{"compound": "Pb2Tl2Te3", "space_group": "C2/c, no. 15", "system": "neutral point defect V(Te)", "method": "r²SCAN+rVV10", "net magnetic moment of the vacancy supercell relative to the pristine supercell [μB]": 0.00}
{"compound": "Cs2Pb2Se3", "space_group": "I213", "system": "neutral Se vacancy", "method": "r²SCAN+rVV10", "net magnetic moment of the vacancy supercell relative to the pristine supercell [μB]": 0.00}
{"compound": "InPdSb", "space_group": "P4_2/mmc, no. 131", "system": "neutral point defect V(Sb)", "method": "r²SCAN", "net magnetic moment of the vacancy supercell relative to the pristine supercell [μB]": 0.00}
{"compound": "LiGeBO4", "space_group": "I-4, no. 82", "system": "neutral point defect V(O)", "method": "r²SCAN", "net magnetic moment of the vacancy supercell relative to the pristine supercell [μB]": 0.00}
{"compound": "AgAsSe", "space_group": "Pnma, no. 62", "system": "neutral point defect V(Ag)", "method": "r²SCAN+rVV10", "net magnetic moment of the vacancy supercell relative to the pristine supercell [μB]": 0.00}
{"compound": "Sr2AsBr", "space_group": "R-3m, no. 166", "system": "neutral point defect V(Br)", "method": "r²SCAN", "net magnetic moment of the vacancy supercell relative to the pristine supercell [μB]": 1}
{"compound": "RuMnBa2O6", "space_group": "R-3m, no. 166", "system": "neutral point defect V(O)", "method": "r²SCAN", "net magnetic moment of the vacancy supercell relative to the pristine supercell [μB]": 0.00}
{"compound": "TiLi2N2", "space_group": "P-3m1, no. 164", "system": "neutral point defect V(N)", "method": "r²SCAN", "net magnetic moment of the vacancy supercell relative to the pristine supercell [μB]": 0.00}
{"compound": "ZnAg3Ca4", "space_group": "Pmm2, no. 25", "system": "neutral point defect V(Zn)", "method": "r²SCAN", "net magnetic moment of the vacancy supercell relative to the pristine supercell [μB]": 0.00}
{"compound": "Bi4Pb7Se13", "space_group": "C2/m, no. 12", "system": "neutral point defect V(Se)", "method": "r²SCAN+rVV10", "net magnetic moment of the vacancy supercell relative to the pristine supercell [μB]": 0.00}
{"compound": "LTT CoLa2O4", "system": "neutral point defect V(O)", "method": "r²SCAN+U", "net magnetic moment of the vacancy supercell relative to the pristine supercell [μB]": 0.00}
{"compound": "ZnCd2Te2Se", "space_group": "Cmc2_1, no. 36", "system": "neutral point defect V(Cd)", "method": "r²SCAN", "net magnetic moment of the vacancy supercell relative to the pristine supercell [μB]": 0.00}
{"compound": "Pt2Mg3Y4", "space_group": "P2/m, no. 10", "system": "neutral point defect V(Y)", "method": "r²SCAN", "net magnetic moment of the vacancy supercell relative to the pristine supercell [μB]": 0.00}
{"compound": "Tl2HgSnTe4", "space_group": "I-42m", "system": "neutral Sn vacancy", "method": "r²SCAN+rVV10", "net magnetic moment of the vacancy supercell relative to the pristine supercell [μB]": 0.00}
{"compound": "In4Au3K", "space_group": "P4/mmm, no. 123", "system": "neutral point defect V(K)", "method": "r²SCAN", "net magnetic moment of the vacancy supercell relative to the pristine supercell [μB]": 0.00}
{"compound": "Sn2K2S3", "space_group": "I2_13, no. 199", "system": "neutral point defect V(Sn)", "method": "r²SCAN+rVV10", "net magnetic moment of the vacancy supercell relative to the pristine supercell [μB]": 0.00}
{"compound": "SnHgCu2Te2Se2", "space_group": "C2, no. 5", "system": "neutral point defect V(Cu)", "method": "r²SCAN+rVV10", "net magnetic moment of the vacancy supercell relative to the pristine supercell [μB]": 0.00}
{"compound": "Bi5Sr8Br", "space_group": "I-4, no. 82", "system": "neutral point defect V(Sr)", "method": "r²SCAN+rVV10", "net magnetic moment of the vacancy supercell relative to the pristine supercell [μB]": 0.00}
{"compound": "AlHf3C2 MAX phase", "system": "neutral point defect V(Al)", "method": "r²SCAN", "net magnetic moment of the vacancy supercell relative to the pristine supercell [μB]": 0.00}
{"compound": "SrTeO4", "space_group": "Pbcn", "system": "neutral O vacancy", "method": "PBE0", "net magnetic moment of the vacancy supercell relative to the pristine supercell [μB]": 0.00}
{"compound": "1T-platinum disulphide", "space_group": "P-3m1, no. 164", "system": "neutral point defect V(S)", "method": "r²SCAN+rVV10", "net magnetic moment of the vacancy supercell relative to the pristine supercell [μB]": 0.00}
{"compound": "Y2O2(O2)", "space_group": "C2/m", "system": "neutral Y vacancy", "method": "r²SCAN", "net magnetic moment of the vacancy supercell relative to the pristine supercell [μB]": 3}
{"compound": "ThCrPrN3", "space_group": "Imm2, no. 44", "system": "neutral point defect V(N)", "method": "r²SCAN+rVV10", "remark": "4f moments left out", "net magnetic moment of the vacancy supercell relative to the pristine supercell [μB]": 1.5}
{"compound": "Tl2Cu2SnTe4", "space_group": "Fmm2", "system": "neutral Te vacancy", "method": "HSE06", "net magnetic moment of the vacancy supercell relative to the pristine supercell [μB]": 0.00}
{"compound": "Heusler MnRu2Si", "system": "neutral point defect V(Mn)", "method": "r²SCAN", "net magnetic moment of the vacancy supercell relative to the pristine supercell [μB]": 3.77}
{"compound": "MoIn2O6", "space_group": "P321, no. 150", "system": "neutral point defect V(O)", "method": "r²SCAN", "remark": "unsure", "net magnetic moment of the vacancy supercell relative to the pristine supercell [μB]": 0.00}
{"compound": "CdZn3Te4", "space_group": "I-42m", "system": "neutral Te vacancy", "method": "r²SCAN+rVV10", "net magnetic moment of the vacancy supercell relative to the pristine supercell [μB]": 0.00}
{"compound": "cristobalite-type BAsO4", "space_group": "I-4", "system": "neutral O vacancy", "method": "HSE06", "net magnetic moment of the vacancy supercell relative to the pristine supercell [μB]": 0.00}
{"compound": "Ga2Ag2Te3Se", "space_group": "C2, no. 5", "system": "neutral point defect V(Ag)", "method": "r²SCAN+rVV10", "net magnetic moment of the vacancy supercell relative to the pristine supercell [μB]": 0.00}
{"compound": "PdLa4Si3", "space_group": "Pmm2, no. 25", "system": "neutral point defect V(Pd)", "method": "r²SCAN", "net magnetic moment of the vacancy supercell relative to the pristine supercell [μB]": -1.48}
{"compound": "Cd2MgSe3", "space_group": "Imm2, no. 44", "system": "neutral point defect V(Se)", "method": "HSE06", "net magnetic moment of the vacancy supercell relative to the pristine supercell [μB]": 0.00}
{"compound": "Hg4AuI2", "space_group": "I4/mmm, no. 139", "system": "neutral point defect V(I)", "method": "r²SCAN+rVV10", "net magnetic moment of the vacancy supercell relative to the pristine supercell [μB]": 0.00}